First-principles data

Task: estimate the DFT-r2SCAN result for O at an interstitial site (O(i)) in tetragonal GeSiS4 in I-4.
Answer: volume that one added O atom takes up 19.2 Å³ and change of the cell's net moment with one O atom added 0.00 μB

Task: estimate the DFT-r2SCAN result for monoclinic Ni7Pt5 in P2.
Answer: shear modulus 85 GPa and Young's modulus 226 GPa

Task: estimate the r2SCAN+rVV10 result for CsIr2In9 in P6/mmm.
Answer: bulk modulus 66 GPa

Q: What does DFT-HSE06 give for orthorhombic dicesium trisulfide in Cmc21?
A: The calculated band gap is 2.42 eV.

Task: estimate the DFT-r2SCAN result for a (-112) slab of triclinic Bi4O7 in P-1 (remark: perhaps lowered by a distortion).
Answer: surface energy 0.65 J/m2

Task: estimate the DFT-r2SCAN result for rhombohedral Li3YNi8 in R3m.
Answer: density 6.29 g/cm³, energy above competing phases 28 meV/atom, cohesive energy 3.96 eV/atom and states at Fermi level 0.56 per eV per atom

Q: What does r2SCAN+rVV10 give for monoclinic Tl2BiSbTe4 in P2/m?
A: The density is 7.63 g/cm³, the energy above competing phases is 2 meV/atom and the cohesive energy is 2.80 eV/atom.

In the lab, ScAlO3 (perovskite, Pnma) shows a density of 4.28 g/cm³.
Q: What does DFT-r2SCAN give for cubic scandium orthoaluminate in Pm-3m?
A: The density is 4.24 g/cm³, the energy above competing phases is 440 meV/atom and the cohesive energy is 6.37 eV/atom.

Q: What does DFT-r2SCAN give for orthorhombic Sc3As2 in Pnma?
A: The calculated band gap is 0.00 eV.

Q: What does r2SCAN+rVV10 give for tetragonal GdAgTe2 in P-421m?
A: The shear modulus is 22 GPa and the Young's modulus is 57 GPa.

Q: What does DFT-r2SCAN give for CuIn3As2Se2 in P-4m2?
A: The calculated band gap is 0.00 eV.

Q: What does DFT-r2SCAN give for MgAl10O16 in Cm?
A: The formation energy is -3.24 eV/atom.

Q: What does DFT-r2SCAN give for a (11-20) slab of rhombohedral SrHfAs2 in R-3m?
A: The adsorption energy of whole CO2 in r2SCAN is -1.26 eV.

Q: What does r2SCAN+rVV10 give for CuGa2Te4 in I-42m?
A: The formation energy is -0.28 eV/atom.

Q: What does DFT-r2SCAN give for a (10-17) slab of rhombohedral Sc4SeS2 in R-3m (remark: on (10−17), next to Sc)?
A: The energy of H2's fragments side by side in r2SCAN is -2.28 eV.

Q: What does DD-r2SCANH with spin-orbit coupling give for trigonal Mg2CdO3 in P-3m1?
A: The excess of the least direct gap over the band gap by DD-r2SCANH is 0.18 eV.

Q: What does DFT (LDA) give for hexagonal LaCuSn in P63/mmc?
A: The density is 7.60 g/cm³, the energy above competing phases is -19 meV/atom and the states at Fermi level is 0.23 per eV per atom.

Task: estimate the DFT-r2SCAN result for orthorhombic Ti3MoIr2 in Cmmm.
Answer: shear modulus 107 GPa and Young's modulus 277 GPa

Task: estimate the r2SCAN+rVV10 result for rhombohedral AuSn15Te16 in R3m.
Answer: shear modulus 19 GPa and Young's modulus 47 GPa

Task: estimate the DFT-r2SCAN result for Hf2CoGe2 in C2/m.
Answer: density 11.44 g/cm³, energy above competing phases 13 meV/atom, cohesive energy 5.68 eV/atom and states at Fermi level 0.56 per eV per atom

Q: What does DFT-r2SCAN give for orthorhombic Zr3RuSi3 in Pnma?
A: The shear modulus is 94 GPa and the Young's modulus is 238 GPa.

Task: estimate the DFT-r2SCAN result for a (201) slab of tetragonal Ti2ReB2 in P4/mbm.
Answer: work function 4.52 eV

Task: estimate the DFT-r2SCAN result for PtGe15Te8Se8 in P1.
Answer: formation energy -0.07 eV/atom

Q: What does r2SCAN, harmonic give for orthorhombic scandium(III) molybdate?
A: The lowest optical phonon at Γ (negative if imaginary) by r2SCAN is 26 cm⁻¹, the highest phonon at Γ without the LO shift by r2SCAN is 1007 cm⁻¹, the lowest phonon among the waves that double the cell (negative if imaginary) by r2SCAN is 18 cm⁻¹, the most imaginary phonon (negative, or 0 if there is none) by r2SCAN is 0 cm⁻¹, the top of the phonon spectrum by r2SCAN is 1008 cm⁻¹ and the mean phonon frequency by r2SCAN is 385 cm⁻¹.

Q: What does DFT-r2SCAN give for rhombohedral Hf3FeCo8 in R-3m?
A: The mean surface energy of the equilibrium shape is 2.44 J/m², the share of the equilibrium shape on its main form of face is 29 %, the flatness of the equilibrium shape is 1, the elongation of the equilibrium shape is 1.02, the sphericity of the equilibrium shape is 0.98 and the formation energy of a 5 nm particle is 0.045 eV per atom.

Q: What does the study of a defect (r2SCAN, against HSE06's band edges) give for Li at an interstitial site (Li(i)) in monoclinic SnGe2O6 in C2/c?
A: The defect's formation energy in mid-gap, under the growth that favours it is -1.83 eV and the interstitial's formation energy in mid-gap, from its element is -4.13 eV.

Task: estimate the r2SCAN+rVV10 result for orthorhombic Hf3Cu2Ge3 in Cmcm.
Answer: volume 16.2 Å³/atom

Q: What does DFT-r2SCAN give for the (001) surface of LiTi4N5 in I4/m?
A: The work function is 3.31 eV.

Task: estimate the DFT-HSE06 result for monoclinic Ca3HfV12O32 in C2/m (remark: the magnetic order is undecided).
Answer: net magnetic moment 0.12 μB/atom

Task: estimate the RPBE result for a (10-10) slab of hexagonal Nd5GaBi3 in P63/mcm (remark: on (10−10), next to Nd).
Answer: barrier to splitting adsorbed CO2 in RPBE 0.65 eV, energy of CO2's fragments side by side in RPBE -1.74 eV and transition-state energy for splitting CO2 in RPBE -0.51 eV

Task: estimate the r2SCAN+rVV10 result for Pd5Au7 in C2/m.
Answer: shear modulus 43 GPa and Young's modulus 119 GPa

Task: estimate the r2SCAN+U+rVV10 result for the (010) surface of Na2Mn(SO4)2 in C2/c.
Answer: surface energy 0.56 J/m2